| formula | space group | case | theory | calculated widest gap near the Fermi level [eV] | calculated gap between filled and empty levels [eV] |
|---|---|---|---|---|---|
| monoclinic GaAl<sub>4</sub>P<sub>5</sub> | Cm | Si substitutional on Al (site 1 of 2), 1 out of 12 | revPBE | 1.537 | 0.000 |
| monoclinic In<sub>3</sub>Ga<sub>4</sub>P<sub>5</sub>As<sub>2</sub> | Cm | neutral As antisite on the Ga site (site 2 of 4), supercell of 28 atoms | HSE06@PBE | 0.520 | 0.520 |